[r2SCAN+rVV10] Ba2ScGaSe5 [Cmc21]: electron effective mass me* along the a direction = 0.17 m_0, electron effective mass along [001] = 0.38 m_0, electron m* (∥ b) = 0.89 m_0
[r²SCAN] tetragonal CuScOTe [P4/nmm]: conduction-band effective mass parallel to the ab plane = 2.3 m_0, electron effective mass along [001] = 0.85 m_0
[r2SCAN+rVV10] rhombohedral FrBiSe2 [R-3m]: conduction-band effective mass parallel to the ab plane = 0.15 m_0, electron effective mass along [001] = 0.87 m_0
[r2SCAN+rVV10] MgZnSe2 [I-42d]: conduction-band effective mass parallel to the ab plane = 0.18 m_0, electron effective mass along [001] = 0.18 m_0
[r2SCAN+rVV10] C19H14O4 [P-1]: me* at 6° from [1−10] = 8.2 m_0, effective electron mass at 9° to the c direction = 14 m_0
[r2SCAN+rVV10] C8H17B10NO [P21]: electron m* (∥ b) = 4.4 m_0, electron effective mass me* along the a direction = 12 m_0
[r²SCAN] rhombohedral Na4Tb3BiS8 [R-3m]: conduction-band effective mass parallel to the ab plane = 0.64 m_0, electron effective mass along [001] = 0.87 m_0
[r2SCAN+rVV10] RbPaTe2Cl [P21/m]: electron m* (∥ b) = 8.3 m_0, electron effective mass at 5° from c* = 44 m_0
[r²SCAN] monoclinic Ca2Ag2IrO6 [C2/m]: me* at 9° from [101] = 7.6 m_0, electron m* (∥ b) = 10 m_0, me* at 13° from [10−1] = 12 m_0
[r²SCAN] tetragonal SrMgAsH [P4/nmm]: conduction-band effective mass parallel to the ab plane = 0.41 m_0, electron effective mass along [001] = 0.36 m_0
[r2SCAN+rVV10] triclinic P4O7S [P-1]: effective electron mass at 12° to the c direction = 0.95 m_0, effective mass of electrons at an angle of 11° to the normal of the (100) plane = 2.2 m_0, electron effective mass at 9° from the b axis = 5.2 m_0
[r2SCAN+rVV10] triclinic C14H9CuN6S [P-1]: electron effective mass at 17° from the normal to the ac plane = 1.7 m_0, electron effective mass along a direction 17° from [100] = 2.4 m_0